DFT results

Task: estimate the PBEsol result for W substituting for Mo (4-fold site) in MoRuCoSi3 in R3m (1 in 6).
Answer: density of states N(E) averaged over approximately E$_F$ ± 0.4 eV 0.368 states/eV per atom

Q: What does optB88-vdW give for Al$_3$CuSi$_2$Zr$_3$ in P-62m, hexagonal?
A: The calculated bandgap is 0.00 eV.

Q: What does r2SCAN give for Mg$_2$O$_4$Ti in P-1, triclinic?
A: The m$_h$* (harmonic average over directions) is 0.930 mₑ.

Task: estimate the WC result for Hg$_2$MgSe$_4$Zn in I-4, tetragonal.
Answer: volume 26.8 Å^3/atom